Simulation summary

DFT (r2SCAN) run on amorphous InGaZnO_x (In/Ga/Zn molar ratio 2/1/1), O atom (bonded to 3 In and 1 Zn; 3.50 Å from the defect) at an O vacancy (charge 0; the missing O was bonded to 2 In, 1 Ga and 1 Zn; nearest metals Zn at 1.4 Å, In at 2.3 Å, In at 2.4 Å, Ga at 2.4 Å and Zn at 3.5 Å) (remark: not checked against measurements; a learned potential made the glass; it may ionize in a larger cell; with the core hole its sign may differ) finished: initial-state ΔBE(O 1s) vs. the O mean in the defect-free film = -0.30 eV, O 1s binding energy shift without final-state effects, relative to the same atom in the absence of the defect = -0.25 eV